Computed values

Crystal & Case & Method & Remark & Result \\
\hline
Ta at the Σ5 (310)[001] symmetric tilt boundary in body-centred cubic W & on W sites, solute coverage 6.3 atoms/nm² & PBEsol + Landauer transport & the same calculation in r2SCAN missed its lab check on pure metals' clean boundaries; may not be converged & added area-specific resistance vs. the undoped boundary 0.27 fΩ m²; specific resistance (resistance × area) 1.30 fΩ m²; mean probability of electron backscattering at the interface 55.3 %; Landauer conductance per unit area 0.4248 ×10¹⁵ S/m² \\
a-In–Ga–Zn–O with cation ratio In:Ga:Zn = 1:3:6 & Zn atom (bonded to 4 O; 2.47 Å from the defect) at interstitial H (charge +1; as a hydroxyl; nearest metals Zn at 2.5 Å, Zn at 2.5 Å, Zn at 2.6 Å, Ga at 3.1 Å and In at 3.6 Å) & LAK on r2SCAN geometries & such values missed their lab check; a learned potential made the glass; includes a lasting rearrangement of the glass; the sign means little, as η is near 1 & nuclear quadrupole coupling constant C_Q of ⁶⁷Zn -25.5 MHz \\